Q: What does HSE06 on r2SCAN+rVV10 geometries give for perovskite (CaTiO3)_8 containing 6 substitutional Zr at Ti positions (single quasirandom atomic arrangement, relaxed to σ_ij = 0) (remark: not checked against measurements)?
A: The energy relative to 0.25 perovskite CaTiO3 + 0.75 perovskite CaZrO3 is 55.8 meV per formula unit.